Computed values

amorphous oxide with a metal composition of In:Ga:Zn = 1:1:4, O atom (bonded to 1 Ga and 3 Zn; 3.08 Å from the defect) at an O vacancy holding one H (charge +1; as H on metal; the missing O was bonded to 1 Ga and 2 Zn; nearest metals Ga at 1.7 Å, Zn at 1.9 Å, Zn at 2.9 Å, Ga at 3.4 Å and Zn at 3.4 Å) by LAK on r²SCAN geometries (remark: such values missed their lab check; a learned potential made the glass) -> C_Q (e²qQ/h) of ¹⁷O -2.85 MHz
amorphous oxide with a metal composition of In:Ga:Zn = 2:1:2, O atom (bonded to 2 Ga and 1 Zn at 1.82 to 1.99 Å), undefected host, quenched structure no. 1 by DFT (r2SCAN) (remark: such values missed their lab check; a learned potential made the glass) -> C_Q (e²qQ/h) of ¹⁷O 4.38 MHz, EFG asymmetry parameter η 0.43
InGaZnO4 quenched into the amorphous state at 3 K ps⁻¹, O atom (bonded to 2 In and 2 Zn at 1.91 to 2.56 Å), undefected host, quenched structure no. 2 by DFT (r2SCAN) (remark: such values missed their lab check; a learned potential made the glass; the sign means little, as η is near 1) -> C_Q (e²qQ/h) of ¹⁷O 3.48 MHz, EFG asymmetry parameter η 0.94
amorphous oxide with a metal composition of In:Ga:Zn = 4:1:1, O atom (bonded to 3 In and 1 Zn; 3.56 Å from the defect) at interstitial H (charge -1; as a hydroxyl; nearest metals In at 2.5 Å, Zn at 2.6 Å, In at 2.7 Å, In at 2.7 Å and In at 3.0 Å) by DFT (r2SCAN) (remark: such values missed their lab check; a learned potential made the glass; it may ionize in a larger cell; metals trap two of the electrons, and in HSE06 such forms are almost never as stable as charge +1) -> C_Q (e²qQ/h) of ¹⁷O -1.18 MHz, EFG asymmetry parameter η 0.49
amorphous oxide with a metal composition of In:Ga:Zn = 4:2:3, O atom (bonded to 1 Ga and 2 Zn; 2.53 Å from the defect) at an O vacancy holding one H (charge -1; as H on metal; the missing O was bonded to 2 In and 1 Zn; nearest metals In at 1.7 Å, In at 2.1 Å, Zn at 2.1 Å, In at 3.4 Å and In at 3.5 Å) by HSE06 on r²SCAN geometries (remark: such values missed their lab check; a learned potential made the glass; metals trap two of the electrons, and in HSE06 such forms are almost never as stable as charge +1) -> C_Q (e²qQ/h) of ¹⁷O 4.35 MHz
amorphous Ga2O3, O atom (bonded to 3 Ga at 1.86 to 1.96 Å) (the lower in coupling of 2 such), defect-free, quenched sample 3 by HSE06 on r²SCAN geometries (remark: such values missed their lab check; a learned potential made the glass) -> C_Q (e²qQ/h) of ¹⁷O 5.15 MHz
amorphous In-Zn oxide (In:Zn = 1:2), O atom (bonded to 2 In and 2 Zn at 2.04 to 2.13 Å) (the higher in coupling of 2 such), defect-free, quenched sample 2 by HSE06 on r²SCAN geometries (remark: such values missed their lab check; a learned potential made the glass) -> C_Q (e²qQ/h) of ¹⁷O 3.04 MHz
amorphous oxide with a metal composition of In:Ga:Zn = 3:2:1, O atom (bonded to 1 In and 2 Ga at 1.86 to 2.13 Å), undefected host, quenched structure no. 2 by LAK on r²SCAN geometries (remark: such values missed their lab check; a learned potential made the glass) -> C_Q (e²qQ/h) of ¹⁷O 5.91 MHz
amorphous oxide with a metal composition of In:Ga:Zn = 3:1:1, O atom (bonded to 2 In, 1 Ga and 1 Zn; 3.96 Å from the defect) at an O vacancy (charge +2; the missing O was bonded to 1 In and 2 Ga; nearest metals Ga at 2.0 Å, In at 2.1 Å, Ga at 2.3 Å, Zn at 2.7 Å and In at 3.4 Å) by HSE06 on r²SCAN geometries (remark: such values missed their lab check; a learned potential made the glass) -> C_Q (e²qQ/h) of ¹⁷O -2.60 MHz
amorphous oxide with a metal composition of In:Ga:Zn = 1:3:6, O atom (bonded to 4 Zn; 2.97 Å from the defect) at interstitial H (charge +1; as a hydroxyl; nearest metals Zn at 2.4 Å, Zn at 2.5 Å, Zn at 2.5 Å, Zn at 2.6 Å and Ga at 2.8 Å) by HSE06 on r²SCAN geometries (remark: such values missed their lab check; a learned potential made the glass; the sign means little, as η is near 1) -> C_Q (e²qQ/h) of ¹⁷O 2.23 MHz
amorphous In-Ga-Zn oxide (In:Ga:Zn = 2:2:1), O atom (bonded to 2 Ga and 1 Zn at 1.84 to 1.92 Å), defect-free, quenched sample 1 by LAK on r²SCAN geometries (remark: such values missed their lab check; a learned potential made the glass) -> C_Q (e²qQ/h) of ¹⁷O 4.65 MHz
amorphous oxide with a metal composition of In:Ga:Zn = 2:1:1, O atom (bonded to 2 In, 1 Ga and 1 Zn; 3.94 Å from the defect) at an O vacancy (charge 0; the missing O was bonded to 2 In and 1 Ga; nearest metals Ga at 1.6 Å, In at 1.9 Å, In at 2.6 Å, Zn at 2.7 Å and Zn at 2.9 Å) by HSE06 on r²SCAN geometries (remark: such values missed their lab check; a learned potential made the glass) -> C_Q (e²qQ/h) of ¹⁷O 3.05 MHz
a-InGaO (In:Ga = 3:1), O atom (bonded to 3 In and 1 Ga at 1.93 to 2.30 Å), undefected host, quenched structure no. 1 by LAK on r²SCAN geometries (remark: such values missed their lab check; a learned potential made the glass) -> C_Q (e²qQ/h) of ¹⁷O 2.52 MHz
amorphous In-Ga-Zn oxide (In:Ga:Zn = 1:1:2), O atom (bonded to 1 In and 3 Zn at 1.93 to 2.11 Å), defect-free, quenched sample 6 by DFT (r2SCAN) (remark: such values missed their lab check; a learned potential made the glass) -> C_Q (e²qQ/h) of ¹⁷O -2.63 MHz, EFG asymmetry parameter η 0.68
amorphous oxide with a metal composition of In:Ga:Zn = 3:1:2, O atom (bonded to 3 In and 1 Zn; 2.76 Å from the defect) at interstitial H (charge -1; as H on metal; nearest metals In at 1.8 Å, In at 2.1 Å, Zn at 2.6 Å, Ga at 3.1 Å and In at 3.2 Å) by DFT (r2SCAN) (remark: such values missed their lab check; a learned potential made the glass; usually not the lowest form at this charge; the sign means little, as η is near 1) -> C_Q (e²qQ/h) of ¹⁷O -1.57 MHz, EFG asymmetry parameter η 0.98
amorphous oxide with a metal composition of In:Ga:Zn = 2:1:3, O atom (bonded to 1 In, 1 Ga and 2 Zn; 2.79 Å from the defect) at an O vacancy holding two H (charge 0; as two H on metals; the missing O was bonded to 1 In, 1 Ga and 2 Zn; nearest metals Ga at 1.9 Å, Zn at 2.1 Å, Zn at 2.1 Å, In at 2.4 Å and Zn at 3.3 Å) by LAK on r²SCAN geometries (remark: such values missed their lab check; a learned potential made the glass) -> C_Q (e²qQ/h) of ¹⁷O -3.96 MHz
a-In2O3, O atom (bonded to 4 In; 3.51 Å from the defect) at interstitial H (charge -1; as a hydroxyl; nearest metals In at 2.7 Å, In at 2.9 Å, In at 2.9 Å, In at 3.0 Å and In at 3.2 Å) by HSE06 on r²SCAN geometries (remark: such values missed their lab check; a learned potential made the glass; the structure isn't a minimum in HSE06; it may ionize in a larger cell; metals trap two of the electrons, and in HSE06 such forms are almost never as stable as charge +1; includes a lasting rearrangement of the glass) -> C_Q (e²qQ/h) of ¹⁷O 1.37 MHz
amorphous oxide with a metal composition of In:Ga:Zn = 5:1:3, O atom (bonded to 2 In and 2 Zn at 1.98 to 2.38 Å), undefected host, quenched structure no. 1 by LAK on r²SCAN geometries (remark: such values missed their lab check; a learned potential made the glass) -> C_Q (e²qQ/h) of ¹⁷O 5.08 MHz
amorphous oxide with a metal composition of In:Ga:Zn = 2:3:1, O atom (bonded to 1 In, 1 Ga and 1 Zn at 1.80 to 2.32 Å), undefected host, quenched structure no. 1 by r²SCAN with semicore states (remark: such values missed their lab check; a learned potential made the glass) -> C_Q (e²qQ/h) of ¹⁷O -4.77 MHz
amorphous In-Zn oxide (In:Zn = 1:5), O atom (bonded to 4 Zn at 1.91 to 1.98 Å), defect-free, quenched sample 2 by DFT (r2SCAN) (remark: such values missed their lab check; a learned potential made the glass; the sign means little, as η is near 1) -> C_Q (e²qQ/h) of ¹⁷O -1.80 MHz, EFG asymmetry parameter η 0.90
a-InGaO (In:Ga = 1:2), O atom (bonded to 1 In and 2 Ga; 3.20 Å from the defect) at interstitial H (charge -1; as a hydroxyl; nearest metals In at 2.4 Å, In at 2.7 Å, In at 2.7 Å, In at 2.8 Å and In at 3.0 Å) by DFT (r2SCAN) (remark: such values missed their lab check; a learned potential made the glass; it may ionize in a larger cell; metals trap two of the electrons, and in HSE06 such forms are almost never as stable as charge +1; includes a lasting rearrangement of the glass) -> C_Q (e²qQ/h) of ¹⁷O 4.62 MHz, EFG asymmetry parameter η 0.74
amorphous In-Ga-Zn oxide (In:Ga:Zn = 1:2:1), O atom (bonded to 2 In, 1 Ga and 1 Zn; 3.50 Å from the defect) at an O vacancy holding one H (charge +1; as H on metal; the missing O was bonded to 2 In and 1 Ga; nearest metals In at 2.0 Å, In at 2.1 Å, Ga at 3.0 Å, In at 3.3 Å and Zn at 3.3 Å) by HSE06 on r²SCAN geometries (remark: such values missed their lab check; a learned potential made the glass) -> C_Q (e²qQ/h) of ¹⁷O -2.19 MHz